First-principles data

Compound & Space group & Case & Theory & Remark & Result & experimental value \\
\hline
AlCo2Ge2 & P-3m1, No. 164 & - & r2SCAN+rVV10 & - & volume 13.1 Å³ per atom & - \\
MgSi2O5 & P2/c, No. 13 & - & r2SCAN & - & electronic permittivity 2.22; lowest optical vibration at Γ 33 cm⁻¹; highest vibration at Γ, with the longitudinal shift 1279 cm⁻¹ & - \\
Y5Ge3 & P6_3/mcm, No. 193 & - & r2SCAN, with independent particles & - & film's extinction coefficient k at 365 nm 2.25; film's refractive index n at 365 nm 2.31 & - \\
Al7Os4Ge & P4mm, No. 99 & - & r2SCAN & - & spin polarisation of the current, negative for the minority spin 0.00 %; lowest plasma frequency of any direction 2.06 eV; highest plasma frequency of any direction 3.45 eV; resistivity times mean free path 24.8 10⁻¹⁶ Ω m²; resistivity times mean free path, along the best axis 14.8 10⁻¹⁶ Ω m²; resistivity times mean free path, along the worst axis 37.7 10⁻¹⁶ Ω m² & - \\
Cd2HgSeS2 & Cmc2_1, No. 36 & - & derived from AMSET without the carriers' screening of phonons (r2SCAN's bands fitted to HSE06's, with spin-orbit coupling), and from the phonons' Boltzmann equation (r2SCAN+rVV10) & - & peak figure of merit with electrons at 600 K for the lattice scaled from 300 K 0.33 & - \\
InCuPr & P-62m, No. 189 & - & r2SCAN & - & bulk modulus 73 GPa & - \\
HfSc2MgDy6S14 & P2/m, No. 10 & compare: mixture & PBEsol & 4f levels left out & band gap in PBEsol 0.00 eV & - \\
Cu2La2O5 & P4_2/m, No. 84 & - & r2SCAN+U & - & calculated band gap 1.54 eV & - \\
bismuth arsenide (BiAs) & Fm-3m, No. 225 & - & r2SCAN+rVV10 & - & spin polarisation of the current, negative for the minority spin 0.00 %; root-mean-square Fermi velocity 5.73 10⁵ m/s; lowest plasma frequency of any direction 1.04 eV; resistivity times mean free path 297.8 10⁻¹⁶ Ω m²; resistivity times mean free path, along the best axis 297.8 10⁻¹⁶ Ω m²; resistivity times mean free path, along the worst axis 297.8 10⁻¹⁶ Ω m² & - \\
Ag7Mg & Fm-3m, No. 225 & - & r2SCAN & - & bulk modulus 95 GPa & - \\
Ag2Tl2TeS & P2_1/m, No. 11 & - & r2SCAN & - & density 8.49 g/cm³; energy above competing phases 22 meV/atom; cohesive energy 2.78 eV/atom & - \\
C & Immm & - & r2SCAN+rVV10 & - & shear modulus 36 GPa; Young's modulus 86 GPa & C (diamond, Fd-3m): shear modulus 534.3 GPa (Brillouin scattering), Young's modulus 1200 GPa (298 K) \\